First-principles data

At the DFT (r2SCAN) level, monoclinic Ni3AgSn2Sb (Cm) (biaxial ε_∥ = -1.5%, (100) plane) shows a largest Ni–ligand distance in the first coordination shell of 2.842 Å and a strain perpendicular to the (100) plane of 1.970 %.